PET-OMAD-S (machine-learned potential) gives TaNb<sub>3</sub>P<sub>4</sub> in Cm an enthalpy of formation of -0.85 eV per atom.
PBEsol+U predicts that Ni<sub>2</sub>GeO<sub>4</sub> in Fd-3m has a maximum atom-resolved spin moment of 1.726 μB. In experiments on it, the ordered moment is 2.2 μB (spinel, for Ni, neutron diffraction).
PBEsol+SOC predicts that the Fe<sub>2</sub>Pd<sub>8</sub>Al(100) surface in C2/m (thickness t = 6.6 Å) has a calculated VBM–CBM gap of 0.00 eV.
PBEsol predicts that the BaNiSnGe<sub>2</sub>(100) surface in I4mm (thickness t = 9.1 Å) has a workfunction of 3.54 eV.
PET-OMat-S (machine-learned potential) predicts that a neutral Zr-on-Au antisite in Zr<sub>4</sub>AuGa in P4/mcc (24 atoms per supercell, pure elements as reference) has an E<sub>f</sub> of 1.20 eV.
mBEEF gives Zr replacing Hf in Hf<sub>3</sub>N in P6<sub>3</sub>22 (sublattice concentration 1/18) a DOS within ~0.4 eV of E<sub>F</sub> of 0.509 states/eV per atom.
HSE06 gives the neutral Co vacancy (10-fold site) in ThCo<sub>9</sub>Si<sub>2</sub> in I4<sub>1</sub>/amd (24 atoms per supercell, pure elements as reference) (remark: doubtful: it includes the strain energy of another functional's geometry) an E<sub>f</sub> of 1.08 eV.
optB88-vdW gives the Nb<sub>3</sub>Si<sub>2</sub>(100) surface in P4/mbm (thickness t = 6.7 Å) (remark: doubtful: it includes the strain energy of another functional's geometry) a specific surface energy of 2.60 J m-2.
PBEsol+D3(BJ) predicts that MgCd<sub>4</sub>S<sub>5</sub> in I-4m2 has a directional harmonic mean hole mass ⟨1/m<sub>h</sub>*⟩⁻¹ of 0.373 m₀.
PBEsol+DMFT gives the ZrTi<sub>4</sub>Co(110) surface in P4/mmm (thickness t = 8.4 Å) a largest persistent d-electron local moment in the paramagnet of 0.295 μB, a largest equal-time local magnetic moment of any d shell of 1.721 μB and a quasiparticle mass renormalization of 1.234.
HISS predicts that Ag replacing Li (site 1 of 2) in wurtz-kesterite Li<sub>2</sub>ZnSnSe<sub>4</sub> (sublattice concentration 1/8) has a calculated largest gap near E<sub>F</sub> of 2.844 eV and a calculated E<sub>LUMO</sub> − E<sub>HOMO</sub> of 2.844 eV. When undoped Li2ZnSnSe4 (monoclinic, Pc) is measured, the band gap is 2.0 eV.
r2SCAN+rVV10 gives Sc<sub>3</sub>Si<sub>2</sub> in P4/mbm a DOS within ~0.4 eV of E<sub>F</sub> of 0.816 states/eV per atom.
r²SCAN gives Ag<sub>2</sub>CuAl<sub>2</sub> in R-3m a DOS within ~0.2 eV of E<sub>F</sub> of 0.279 states/eV per atom.
PBEsol gives S replacing Br in zinc-blende LiBr (sublattice concentration 1/27) a total spin magnetic moment of the cell of 1 μB and a maximum atom-resolved spin moment of 0.567 μB.
r²SCAN gives Ta<sub>4</sub>Al<sub>2</sub>CN in P-3m1 a DOS within ~0.2 eV of E<sub>F</sub> of 0.251 states/eV per atom.
HSE06 gives Cu replacing Ti (site 1 of 2) in hexagonal BaTiO<sub>3</sub> (sublattice concentration 1/6) a calculated E<sub>LUMO</sub> − E<sub>HOMO</sub> of 0.000 eV, a total spin magnetic moment of the cell of 1 μB and a maximum atom-resolved spin moment of 1.029 μB.
HSE06 predicts that La<sub>8</sub>AgSn<sub>2</sub> in C2/m has a calculated VBM–CBM gap of 0.00 eV.
SevenNet-l3i5 (machine-learned potential) gives Ba<sub>2</sub>SiSSe<sub>3</sub> in P2<sub>1</sub>/m a compression modulus of 17 GPa.
N12 gives Cu<sub>4</sub>AlGa<sub>3</sub>Se<sub>2</sub>Te<sub>6</sub> in P1 (remark: doubtful: it includes the strain energy of another functional's geometry) an enthalpy of formation of -0.27 eV per atom.
HSE12s+SOC predicts that the ZrTi<sub>2</sub>Nb<sub>6</sub>(001) surface in C2/m (thickness t = 14.0 Å) has a workfunction of 4.49 eV.
PBEsol predicts that the neutral Ge vacancy in a sheet of GeTe (32-atom simulation cell, Te-rich chemical potentials) has an E<sub>f</sub> of 1.37 eV.
r²SCAN gives Lu replacing Y in Mg<sub>3</sub>Y<sub>3</sub>CuZnAl in P-6 (sublattice concentration 1/9) an a-axis length of 7.463 Å, a cell parameter along the c axis of 4.186 Å, an average distance from the dopant site to its 11 nearest neighbors of 3.217 Å and a relative change in volume per atom of -0.691 %.
rMS-RPBEl predicts that Sc<sub>4</sub>ZrPd<sub>5</sub> in P4/mmm has a DOS within ~0.4 eV of E<sub>F</sub> of 0.740 states/eV per atom.
LDA predicts that Al replacing Ge in GeSi<sub>5</sub> in Pm (sublattice concentration 1/8) has a calculated E<sub>LUMO</sub> − E<sub>HOMO</sub> of 0.000 eV and a calculated largest gap near E<sub>F</sub> of 0.249 eV.
PBEsol gives the Ti<sub>2</sub>NbCN<sub>2</sub>(100) surface in I4mm (thickness t = 9.1 Å) a workfunction of 3.41 eV.
PET-OMat-S (machine-learned potential) gives Cu<sub>2</sub>AlFeS<sub>4</sub> in I-4 a cell volume per atom of 18.6 Å3/atom.
HSE06 gives the CaAuAs(11-20) surface in P6<sub>3</sub>mc (thickness t = 11.0 Å) a calculated E<sub>g</sub>^dir of 1.089 eV.
vdW-DF-C09 predicts that Pb replacing Bi in Pd<sub>3</sub>Bi<sub>3</sub>Sb in R-3 (sublattice concentration 1/12) has a DOS within ~0.4 eV of E<sub>F</sub> of 0.461 states/eV per atom.
MACE-MPA-0 (machine-learned potential) predicts that Ni<sub>2</sub>Zr<sub>2</sub>Ge<sub>3</sub> in Cmcm has a compression modulus of 148 GPa.
LDA predicts that the neutral Al vacancy (site 1 of 4) in ScAl<sub>2</sub>N<sub>3</sub> in P3m1 (48 atoms/cell) has a calculated largest gap near E<sub>F</sub> of 2.222 eV and a calculated E<sub>LUMO</sub> − E<sub>HOMO</sub> of 0.000 eV.
r²SCAN gives a neutral vanadium-on-Si antisite (next to 2 Hf, 2 Si, 2 Ti and 2 V) in HfTi<sub>2</sub>VSi<sub>8</sub> in P1 (36 atoms/cell) an avg. 1NN radial relaxation around the defect (+ outward, − inward) of -0.025 Å and a maximum atomic displacement in the host lattice of 0.326 Å.
r²SCAN gives Ti<sub>2</sub>VMo<sub>5</sub> in I4/mmm an a-axis length of 6.256 Å and a cell parameter along the c axis of 6.234 Å.